## YPtAs in P63/mmc, No. 194, calcium substituting for yttrium (site 2 of 2), doped with 25% calcium
WC results
density of states within about 0.4 eV of the Fermi level: 0.342 states/eV per atom

## La4Al3O10 in I4/mmm, No. 139, carbon substituting for oxygen (site 3 of 4), doped with 10% carbon
r2SCAN results
density of states within about 0.4 eV of the Fermi level: 0.157 states/eV per atom

## CdTiAlGa in Pmm2, No. 25
r2SCAN results
density of states within about 0.4 eV of the Fermi level: 0.345 states/eV per atom

## Co2AgAl3 in P4/mmm
PBEsol+SOC results
density of states within about 0.4 eV of the Fermi level: 0.470 states/eV per atom